DFT results

crystal & space group & case & theory & remark & lowest optical phonon at the zone centre (negative if imaginary) [cm⁻¹] \\
\hline
In2NaSr & Fm-3m, no. 225 & -1.6% uniaxial strain along [110] & PBE & - & 54.18 \\
IrRu & P4/mmm, no. 123 & +2.25% biaxial strain in the (001) plane & PBEsol & - & 148.6 \\
AlGaCo2 & P4/mmm, no. 123 & +1.6% biaxial strain in the (100) plane, other dimensions held & PBE & - & 171.3 \\
MoIrO4 & Cmmm, no. 65 & - & PBE & not the ground state & 116.6 \\
CdHgSTe & R3m, no. 160 & - & SevenNet-0 (machine-learned potential) & - & 29.46 \\
SnHf2Ba3O9 & P4/mmm, no. 123 & - & MACE-MPA-0 (machine-learned potential) & - & 66.73 \\
HfW3C2 & P63/mmc & - & vdW-DF-cx & - & 10.23 \\
copper(I) bromide & - & two-dimensional crystal & LDA & - & 60.60 \\